First-principles data

When an O atom (bonded to 3 In at 2.00 to 2.10 Å) in low-density amorphous structure of InGaZnO4 at 5.53 grams per cubic centimetre (quenched sample no. 3, free of defects) is calculated with HSE06 on r2SCAN geometries (remark: such values missed their lab check; a learned potential made the glass), the ¹⁷O QCC (C_Q) is 6.49 MHz.